Calculated properties

When SnZn3S2Se2 [Cmm2] is calculated with DFT (PBEsol), the static ε_r is 16.

When CaC2 (calcium dicarbide) [I4/mmm] ((110) plane strained biaxially by -3.6%) is calculated with DFT (PBEsol), the static ε_r is 11.

We ran DFT (PBEsol) on La2STeH2 [P-3m1] and found that its static ε_r is 15.

We ran DFT (PBEsol) on B6Sb [R-3m] and found that its static ε_r is 9.

We ran r2SCAN meta-GGA on Li2HfF6 (lithium hexafluorohafnate) [P-31m] and found that its static ε_r is 9.

We ran N12 on ZnSb2O6 [P-31m] and found that its static ε_r is 14.

We ran r2SCAN meta-GGA on BaGa2Se2Te2 [Cccm] and found that its static ε_r is 10.

We ran DFT (PBEsol) on GaAlPAs [Pmm2] (+1.5% biaxial strain in the (100) plane) (remark: doubtful) and found that its static ε_r is 13.

We ran DFT (PBEsol) on LiNbRhIn [F-43m] (remark: doubtful) and found that its static ε_r is 41.

We ran DFT (PBEsol) on CaLa2SiO6 [R-3] and found that its static ε_r is 24.